DFT results

formula, space group, system, functional, remark, result
(10-10) CaCu2Si surface, P6_3/mmc, film thickness 7.0 Å, GGA-PBEsol, doubtful, density of states within about 0.2 eV of the Fermi energy 0.291 states/eV per atom
(010) InTi4 surface, Immm, film thickness 3.9 Å, r²SCAN, -, density of states within about 0.2 eV of the Fermi energy 1.008 states/eV per atom
(10-10) GeSb2Zr6 surface, P-62m, film thickness 19.5 Å, GGA-PBEsol, -, density of states within about 0.2 eV of the Fermi energy 0.692 states/eV per atom
AlMgRh2, P4/mmm, -, GGA-PBEsol, -, density of states within about 0.2 eV of the Fermi energy 0.286 states/eV per atom; mean Fermi velocity ⟨vF⟩ 7.310 10⁵ m/s; GH 94.32 GPa; E_Hill 236.8 GPa; elastic constant C11 292.7 GPa; elastic constant C12 106.9 GPa
(100) GeIrMg surface, P4/nmm, film thickness 10.2 Å, HSE, -, density of states within about 0.2 eV of the Fermi energy 0.272 states/eV per atom
BCo2Fe, -, "(010)-oriented film, thickness of about 10 Å, with substitution of the outermost Co by Ni", HSE, -, density of states within about 0.2 eV of the Fermi energy 0.187 states/eV per atom; spin polarization ratio near the Fermi energy 24.83 %; largest local magnetic moment (spin contribution) 3.146 Bohr magnetons
MoW, P4/nmm, -, r2SCAN+SOC, -, density of states within about 0.2 eV of the Fermi energy 0.485 states/eV per atom
(100) AgBaGaMg2 surface, I4mm, film thickness 4.7 Å, HSE, doubtful, density of states within about 0.2 eV of the Fermi energy 0.555 states/eV per atom
(110) CuFe2Zr3 surface, P4/mmm, film thickness 4.4 Å, DFT-LDA, doubtful, density of states within about 0.2 eV of the Fermi energy 0.938 states/eV per atom
(100) Ge2La2OY2 surface, I4/mmm, film thickness 4.5 Å, GGA-PBEsol, -, density of states within about 0.2 eV of the Fermi energy 1.018 states/eV per atom
CoH6K2Mg, P-3m1, -, r²SCAN, -, density of states within about 0.2 eV of the Fermi energy 0.298 states/eV per atom
(100) AgLaMgSi2 surface, I-4m2, film thickness 8.5 Å, DFT-LDA, -, density of states within about 0.2 eV of the Fermi energy 0.600 states/eV per atom
(11-20) PtSrZn surface, P-6m2, film thickness 6.5 Å, r2SCAN+rVV10, -, density of states within about 0.2 eV of the Fermi energy 0.361 states/eV per atom
HfNbZr3, -, "(010)-oriented film, about 14 Å thick, orientation given in the ordered crystal's axes, with scandium in place of the outermost zirconium", GGA-PBEsol, -, density of states within about 0.2 eV of the Fermi energy 1.467 states/eV per atom
ScMnGe, I4/mmm, "(001) surface, 20.1 Å film", HSE, "doubtful: the cells may be in different spin or electronic states, so their differences needn't come from the stated change", density of states within about 0.2 eV of the Fermi energy 0.452 states/eV per atom; spin polarization ratio near the Fermi energy -23.92 %; largest local magnetic moment (spin contribution) 3.790 Bohr magnetons
(110) NbRu4Ti3 surface, P4/mmm, film thickness 8.7 Å, HSE, -, density of states within about 0.2 eV of the Fermi energy 0.467 states/eV per atom
B4HfTa, P6/mmm, -, rMS-RPBEl, -, density of states within about 0.2 eV of the Fermi energy 0.212 states/eV per atom
L12 TaRh3, Pm-3m, "(111) surface, 17.8 Å film", N12-SX, -, density of states within about 0.2 eV of the Fermi energy 0.428 states/eV per atom
Au2InSn, R3m, -, HSE, -, density of states within about 0.2 eV of the Fermi energy 0.330 states/eV per atom; mean Fermi velocity ⟨vF⟩ 11.83 10⁵ m/s
(11-20) CaHg2 surface, P6/mmm, film thickness 7.3 Å, BLYP, doubtful, density of states within about 0.2 eV of the Fermi energy 0.729 states/eV per atom
Al2Au4Sr3, C2/m, -, r2SCAN+rVV10, -, density of states within about 0.2 eV of the Fermi energy 0.541 states/eV per atom
(100) Co2Y2Zr surface, Immm, film thickness 5.6 Å, GGA-PBEsol, -, density of states within about 0.2 eV of the Fermi energy 1.282 states/eV per atom
CoHfSi, P4/nmm, -, GGA-PBEsol, -, density of states within about 0.2 eV of the Fermi energy 0.730 states/eV per atom; GH 109.8 GPa; E_Hill 275.4 GPa; elastic constant C11 284.1 GPa; elastic constant C12 158.5 GPa; elastic constant C13 111.8 GPa
(010) Cu2InS2Se surface, Cc, film thickness 17.4 Å, MVS, -, density of states within about 0.2 eV of the Fermi energy 0.592 states/eV per atom
LaPt2ScZn, I-4m2, -, MS-B86bl, -, density of states within about 0.2 eV of the Fermi energy 0.684 states/eV per atom
(101) Mg4Sr surface, I4/m, film thickness 12.8 Å, HSE, -, density of states within about 0.2 eV of the Fermi energy 0.446 states/eV per atom
(001) In8Mg surface, I4/mmm, film thickness 4.9 Å, HSE, -, density of states within about 0.2 eV of the Fermi energy 0.599 states/eV per atom
(110) NiSc3Zn2 surface, P4/mmm, film thickness 6.8 Å, GGA-PBEsol, -, density of states within about 0.2 eV of the Fermi energy 1.058 states/eV per atom
(110) Al4Ni3Ru surface, P4/mmm, film thickness 4.2 Å, r²SCAN, -, density of states within about 0.2 eV of the Fermi energy 0.651 states/eV per atom
In3Se2, R-3m, "(10-11) surface, 3.5 Å film", r²SCAN, -, density of states within about 0.2 eV of the Fermi energy 0.445 states/eV per atom
(100) Ag3Mg3Zn2 surface, Immm, film thickness 6.7 Å, GGA-PBEsol, -, density of states within about 0.2 eV of the Fermi energy 0.334 states/eV per atom
Ag2InY, -, "(110)-oriented film, thickness of about 10 Å, with substitution of the outermost Ag by Cd", HSEsol, -, density of states within about 0.2 eV of the Fermi energy 0.319 states/eV per atom